DFT results

Crystal	Symmetry	System	Method	Remark	Result
CH3C(CH)CH2 adsorbed on Si-terminated Mo3Si(110)	-	-	rev-vdW-DF2	-	shortest interfacial C–Si bond, adsorbate C to surface Si 1.88 angstrom; shortest interfacial C–Mo bond, adsorbate C to surface Mo 2.35 angstrom; shortest interfacial H–Mo bond, adsorbate H to surface Mo 2.07 angstrom; maximum C-C bond length within the adsorbate 1.51 angstrom; internal C-H bond length of the adsorbate 1.15 angstrom
the gas-phase addition MoO2F2 + SiH4 → MoH(O)(SiH3O)F2	-	-	ωB97M-V//ωB97X-D3(BJ)	-	Eckart tunneling coefficient of the highest-lying transition state at 100 °C 1.1; Eckart tunneling coefficient of the highest-lying transition state at 200 °C 1.1; Eckart tunneling coefficient of the highest-lying transition state at 300 °C 1; Eckart tunneling coefficient of the highest-lying transition state at 400 °C 1
amorphous In-Ga-Zn-O (In:Ga:Zn = 2:1:2)	-	In atom (with a share of the trapped electrons; neighbours O at 2.16, 2.17, 2.20 and 2.25 Å; H at 2.32 Å; nearest metal In at 2.88 Å; 2.04 Å from the defect) at an O vacancy holding one H (charge -1; as H on metal; the missing O was bonded to 2 In, 1 Ga and 1 Zn; nearest metals Zn at 1.9 Å, In at 2.0 Å, In at 2.5 Å, Ga at 2.6 Å and Zn at 3.2 Å)	HSE06 on r2SCAN geometries	such values missed their lab check, which had only other elements; a learned potential made the glass; metals trap two of the electrons, and in HSE06 such forms are almost never as stable as charge +1	C_Q(¹¹⁵In) 266 MHz; quadrupolar asymmetry 0.38
tantalum nitride	P-6m2	chlorine atoms randomly occupying nitrogen lattice sites, 11.8 per 100 lattice sites, or 24% of the N sites	LDA on PBEsol geometries	the lattice partly rebuilt itself on relaxing; a cell changed shape, which a film might not allow; not fully relaxed	DOS at E_F 0.35 states/(eV atom)
the gas-phase reaction Hf(CH3)2Cp2 + Si(NH2)4 → Hf(CH3)(NH2)Cp2 + Si(CH3)(NH2)3	-	second reactant: a molecular model of an amino group; surface modeled: silicon nitride	transition-state theory with Eckart tunneling on ωB97M-V//ωB97X-D3(BJ)	not checked against measurements; another of the model's groups binds in the highest saddle, which may lie too low	base-10 logarithm of the high-pressure-limit probability of reaction per collision at 100 °C -19.9; base-10 logarithm of the high-pressure-limit probability of reaction per collision at 200 °C -17.4; base-10 logarithm of the high-pressure-limit probability of reaction per collision at 300 °C -15.7; base-10 logarithm of the high-pressure-limit probability of reaction per collision at 400 °C -14.5
NaCl-type ZnO with Sr substituting 8.33% of the cations	-	stress-free, one quasi-random Zn44Sr4O48 cell	LDA	not checked against measurements	a-axis lattice constant 4.309 angstrom
gas-phase ion-pair formation e⁻ + GaMe(CF3) → GaMe⁺ + CF3⁻ + e⁻	-	-	ωB97M-V//ωB97X-D3(BJ)	not checked against measurements	E_th (thermochemical, 0 K) 7.42 eV
gas-phase reaction HfCl → Hf + Cl	-	-	a collision-limit estimate on ωB97M-V//PBE0-D3(BJ)	not checked against measurements; spin-orbit coupling is treated only roughly	log10(k∞,max/s⁻¹) at 200 °C -37.1; log10(k∞,max/s⁻¹) at 300 °C -28.0; log10(k∞,max/s⁻¹) at 400 °C -21.7
a-Al2O3 surface terminated by OH (7.2 nm⁻²), with Ru(dmbd)(CO)2 chemisorbed through loss of CO from Ru(dmbd)(CO)3	-	reaction Ru(dmbd)(CO)2* + H2 → Ru(dmbd)(CO)(H2)* + CO (with the co-reactant's H-H bond parted), 1.11 nm² cell, gas at 10 Pa	transition-state theory on rev-vdW-DF2//r2SCAN+rVV10	not checked against measurements; one patch of a glass that a learned potential made; the slab has a lower form; with estimated vibrations	common logarithm of the net per-site reaction rate in s⁻¹ at 150 °C, competition from other reactions ignored -18.3; common logarithm of the net per-site reaction rate in s⁻¹ at 250 °C, competition from other reactions ignored -14.3; common logarithm of the net per-site reaction rate in s⁻¹ at 350 °C, competition from other reactions ignored -11.6; common logarithm of the net per-site reaction rate in s⁻¹ at 450 °C, competition from other reactions ignored -9.6
decomposition of surface-bound Al(CH3)Cl2 to surface-bound AlCl2 and CH3 on aluminum-terminated RuAl(100)	-	-	rev-vdW-DF2	-	Al-C separation at the saddle point for the dissociating bond 2.53 angstrom; ν‡ (magnitude of the imaginary frequency, fixed slab) 55 cm^-1; q_ads(TS), net Bader charge -1.53 e; zero-point energy correction to the forward activation energy -0.04 eV
entrance-channel complex of the gas-phase TaI5 + CH3OH → Ta(CH3O)I4 + HI protolysis	-	singlet	r2SCAN-D4//ωB97X-D3(BJ)	not checked against measurements	ΔH(298 K) relative to separated reactants -68.9 kJ/mol
CN adsorbed on the α-cristobalite SiO2 (101) surface (4.9 single silanols nm⁻²)	-	coverage 0.61 per nm², intact	RPBE-D3//r2SCAN+rVV10	the same calculation in r2SCAN+rVV10 missed its lab check; at best metastable, as a reacted form is lower in r2SCAN+rVV10	energy of adsorption, negative when adsorption is favorable -0.49 eV